Sc on As's site in monoclinic As2Se3 [P21/c] (on the 4e site with 3 Se neighbours at a mean 2.42 Å) was studied in DD-RSH-CAM (remark: a further charge may be stable), where its q_max (stable charge states) equals 2 e.
Within r²SCAN with HSE06 band edges, a Cl_P center in ordered In0.5Al0.5P [P-4m2] (remark: a further charge may be stable) is found to have a q_max (stable charge states) of 2 e and a lower limit of the stable charge states of 0.00 e.
An Ag_In center in ordered In0.75Al0.25As [P-43m] (alloy with ordered site occupancies) was studied in DD-RSH-CAM, where its q_max (stable charge states) equals 0.00 e and its lower limit of the stable charge states equals -2 e.
Within r²SCAN with HSE06 band edges, an O_As center in luzonite-type Ga0.75Al0.25As (alloy with ordered site occupancies) (remark: a further charge may be stable; this method missed its lab check) is found to have a q_max (stable charge states) of 1 e and a lower limit of the stable charge states of -1 e.
Within r²SCAN+rVV10 with HSE06 band edges, a Mn_i center in zinc-blende indium(III) antimonide [F-43m] (remark: a lower state may be missing; a further charge may be stable; this method missed its lab check) is found to have a q_max (stable charge states) of 2 e and a lower limit of the stable charge states of 1 e.
A K_Pb center in tetragonal PTO was studied in r²SCAN with HSE06 band edges (remark: this method missed its lab check), where its q_max (stable charge states) equals 0.00 e and its lower limit of the stable charge states equals -1 e.
Mo on Cd's site in zinc-blende CdTe [F-43m] was studied in DD-RSH-CAM, where its q_max (stable charge states) equals 2 e and its lower limit of the stable charge states equals -1 e.
Within r²SCAN with HSE06 band edges, a F_i center in ordered Ga0.75Al0.25P [P-43m] (alloy with ordered site occupancies) (remark: a lower state may be missing) is found to have a q_max (stable charge states) of 1 e and a lower limit of the stable charge states of -1 e.
Within hybrid DFT (HSE06), a Pd_Ta center in B-tantala [C2/c] (remark: a further charge may be stable) is found to have a q_max (stable charge states) of 3 e and a lower limit of the stable charge states of -5 e.
Within hybrid DFT (HSE06), interstitial Cr in YAG (Y3Al5O12) [Ia-3d] (remark: a lower state may be missing; a further charge may be stable; this method missed its lab check) is found to have a q_max (stable charge states) of 4 e and a lower limit of the stable charge states of 0.00 e.
Within r²SCAN with HSE06 band edges, a Ge_Sb center in ordered AlSb0.125As0.875 [F-43m] (alloy with ordered site occupancies) (remark: this method missed its lab check) is found to have a q_max (stable charge states) of 0.00 e and a lower limit of the stable charge states of -1 e.
Within r²SCAN with HSE06 band edges, a Zr_Nb center in B-niobium(V) oxide [C2/c] (remark: this method missed its lab check) is found to have a q_max (stable charge states) of 1 e and a lower limit of the stable charge states of -1 e.
Interstitial Ni in Zn4SeS3 [P-43m] (an ordered alloy) was studied in hybrid DFT (HSE06) (remark: a lower state may be missing; this method missed its lab check), where its q_max (stable charge states) equals 2 e and its lower limit of the stable charge states equals 0.00 e.
A Co_Al center in rhombohedral perovskite LAO was studied in r²SCAN with HSE06 band edges (remark: a further charge may be stable; this method missed its lab check), where its q_max (stable charge states) equals 2 e and its lower limit of the stable charge states equals -2 e.
A Mn_Mg center in ordered Mg0.5Zn0.5O [Pmc21] (alloy with ordered site occupancies) was studied in DD-RSH-CAM (remark: a charge may not be stable; this method missed its lab check), where its q_max (stable charge states) equals 3 e.
Within r²SCAN+rVV10 with HSE06 band edges, a Mn_Bi center in alpha-bismuth(III) telluride (remark: a further charge may be stable; this method missed its lab check) is found to have a q_max (stable charge states) of 0.00 e and a lower limit of the stable charge states of -1 e.